Simulation summary

* Si vacancy with added 2 H near the interface of HfO2/SiO2 on Si0.75Ge0.25(001) strained to Si, 3.1 Å inside Si0.75Ge0.25 from interface 1, the top Si0.75Ge0.25 (001) surface capped by SiO2: DFT (r2SCAN) (remark: one site in one model; the defect moves or rebonds away from this site; not checked against measurements) binding energy (positive if bound) relative to 2 free H atoms (charge -2 before and after) 5.48 eV, binding energy (positive if bound) relative to 2 free H atoms (Fermi level at mid-gap of Si0.75Ge0.25) 6.21 eV, binding energy (positive if bound) relative to 2 free H atoms (Fermi level at the CBM of Si0.75Ge0.25) 5.66 eV
* Ni1 Si2 (space group Fm-3m, #225), dissolved Be, element-rich limits at μi = μi(pure element) or where a vacancy formation energy reaches zero, other compounds neglected: DFT (r2SCAN) (remark: this method missed its lab check; this route is in doubt) equilibrium activation energy of diffusion by Si vacancies, from its most stable site (Ni-rich) 1.68 eV, equilibrium activation energy of diffusion by Si vacancies, from its most stable site (Si-rich) 1.85 eV
* RuCl2(CO)3* → RuCl(CO)3* + Cl* on Ru(0001) precovered with 13.8 Al/nm², in-plane cell area 1.02 nm²: RPBE//rev-vdW-DF2 (remark: an adsorbed state may be short-lived; it may split as it lands) activation barrier from the adsorbed reactant 0.06 eV
* amorphous In-Zn-O with In:Zn = 5:1, O atom (bonded to 3 In; 2.61 Å from the defect) at interstitial H (charge +1; as a hydroxyl; nearest metals In at 2.4 Å, In at 2.6 Å, Zn at 2.8 Å, In at 2.8 Å and In at 2.8 Å): HSE06 on r²SCAN geometries (remark: such values missed their lab check; a learned potential made the glass) quadrupole coupling C_Q of ¹⁷O 5.18 MHz
* surface step AlH(N(CH3)2)2* → AlH(N(CH3)2)* + N(CH3)2* on the Al/Ru-terminated RuAl(110) surface: r²SCAN+rVV10//rev-vdW-DF2 (remark: this method puts whole depositions too far uphill; the slab's lower magnetic state isn't used) reaction energy (each species adsorbed separately) 0.38 eV
* single Bi atom adsorbed at a close-packed step of Rh(100): DFT-PBEsol energy at the step's foot relative to the terrace -0.220 eV
* otherwise clean GaN(10-10), reaction N2H4(g) + CH3* → N2H3* + CH4(g) (exchange with a surface group; the molecule's H atom bonds to the surface group's C atom, and the rest of the molecule stays on the surface) at a surface Ga atom, a neighbouring N bears H, 1.32 nm² cell: transition-state theory on HSE06-D3(BJ)//r²SCAN+rVV10 (remark: not checked against measurements) log10 of the rate of crossing the barrier in s⁻¹ (from the gas at 1 Torr, per free site, 700 °C) 1.8, log10 of the rate of crossing the barrier in s⁻¹ (from the gas at 1 Torr, per free site, 900 °C) 1.8, log10 of the rate of crossing the barrier in s⁻¹ (from the gas at 1 Torr, per free site, 1100 °C) 1.9, log10 of the rate constant of crossing the barrier in s⁻¹ (from the adsorbed state, 700 °C) 3.4, log10 of the rate constant of crossing the barrier in s⁻¹ (from the adsorbed state, 900 °C) 5.1, log10 of the rate constant of crossing the barrier in s⁻¹ (from the adsorbed state, 1100 °C) 6.4
* thermal atomic layer deposition of nickel on Ni(111) from bis(cyclopentadienyl)nickel, then HI, then H2, doses: 10 Pa for 2 s then 100 Pa for 10 s then 100 Pa for 10 s, with 5 s purges: a mean-field microkinetic model on rev-vdW-DF2 (worse than guessing on published processes) (remark: this model missed its lab check; the model has no sink for the precursor's carbon, so any that stays limits growth; by-products leave only because the model's crowding weakens their binding; self-limited growth, with solid C favoured) net Ni growth per cycle (200 °C) 0.22 atoms/nm²